[PBEsol] MoCoSi [F-43m]: B0 = 223 GPa
[RPBE] hexagonal SnS2 [P63/mmc] (remark: doubtful: it includes the strain energy of another functional's geometry): energy difference ΔE with respect to the I4/m phase = 234.7 meV per atom
[PBE+D3(BJ)] tetragonal Al5P4As [I-4], +1.2% axial strain in the [001] direction: theoretical band gap = 1.48 eV
[r2SCAN] LaTaSe4 [Cmc21]: electron band mass = 0.46 m_0
[PBE0+D3(BJ)] monoclinic Y3In2Al2GaN8 [Cm], -1.2% axial strain in the [100] direction: theoretical smallest direct gap = 3.265 eV
[HSE06@PBE] WS2, two-dimensional crystal, +1% in-plane uniaxial strain perpendicular to the shortest lattice vector: theoretical smallest direct gap = 2.424 eV
[PBE] monoclinic H4MnO2BrCl [Cm]: max. atomic spin moment ms = 4.114 μB
[MACE-MPA-0+D3(BJ) (machine-learned potential)] Al2NP [P-6m2] (remark: doubtful: it relaxed to a cell whose proportions differ from the given one's by over 8%): lowest Γ-point phonon frequency excluding acoustic modes (imaginary reported as negative) = -269.6 cm^-1
[PBEsol] monoclinic CuMnV2Te7 [C2]: atomic volume = 27.1 Å3/atom
[PET-OMat-S (machine-learned potential)] orthorhombic RuCuAl2 [Amm2], biaxially strained by -2% in the (001) plane: strain energy = 7.177 meV per atom, mean biaxial stress (tension positive) = -4.256 GPa
[PBE] rutile-type VF2, biaxially strained by -1% in the (001) plane: lowest Γ-point phonon frequency excluding acoustic modes (imaginary reported as negative) = 52.10 cm^-1
[PET-OMat-S (machine-learned potential)] Ni2HfTiO6 [R3], +1.6% biaxial strain in the (0001) plane: atomic volume = 11.1 Å3/atom
[PBEsol] monoclinic Sr4RhTaO8 [C2/m] (remark: without LO-TO splitting): highest-frequency Γ mode without LO–TO splitting = 851 cm^-1
[PET-OMat-S (machine-learned potential)] tetragonal Co2PCl [P-4m2]: E_form = -0.05 eV per atom
[SCAN] orthorhombic tridymite (SiO2) [C2221] (remark: doubtful: it includes the strain energy of another functional's geometry): E_form = -3.08 eV per atom [experiment: SiO2 (alpha quartz, P3121): formation enthalpy -910.94 kJ/mol]
[vdW-DF-cx] trigonal Hg8S5Se3 [P3m1] (remark: doubtful: it includes the strain energy of another functional's geometry): E_form = -0.30 eV per atom